1. tetragonal Ga1 Sb1 Sn2 in I$\bar{4}$2d, tetragonal: r²SCAN+rVV10 reflectance dip wavelength 600 nm, dip reflectance 43 %
2. monoclinic Ir3 Ru2 in C2/c, monoclinic: DFT (r2SCAN) reflectance dip wavelength 630 nm, dip reflectance 63 %
3. monoclinic Ca1 La5 Se6 in C2/m, monoclinic: r²SCAN+rVV10 reflectance dip wavelength 420 nm, dip reflectance 8 %
4. tetragonal Ga8 Rh1 Sc2 in P4/mmm, tetragonal: DFT (r2SCAN) reflectance dip wavelength 740 nm, dip reflectance 59 %
5. orthorhombic hafnium diphosphide (HfP$_2$) in Pnma, orthorhombic: DFT (r2SCAN) reflectance dip wavelength 610 nm, dip reflectance 46 %
6. SrAu2In2 in Pnma: DFT (r2SCAN) reflectance dip wavelength 410 nm, dip reflectance 45 %
7. orthorhombic Ag1 Au5 Zn2 in Pbam, orthorhombic: DFT (r2SCAN) reflectance dip wavelength 480 nm, dip reflectance 49 %
8. rhombohedral Ag4 In1 Mg3 in R$\bar{3}$m, rhombohedral: DFT (r2SCAN) reflectance dip wavelength 730 nm, dip reflectance 56 %
9. tetragonal Au1 Ca1 In1 Y1 in P4mm, tetragonal: DFT (r2SCAN) reflectance dip wavelength 520 nm, dip reflectance 49 %
10. In5Ga2Bi5 in C2/m: r²SCAN+rVV10 reflectance dip wavelength 440 nm, dip reflectance 69 %
11. tetragonal Co1 Nd1 Si1 in P4/nmm, tetragonal: DFT (r2SCAN) reflectance dip wavelength 450 nm, dip reflectance 37 %
12. orthorhombic Au3 Ca1 La2 in Cmmm, orthorhombic: DFT (r2SCAN) reflectance dip wavelength 400 nm, dip reflectance 20 %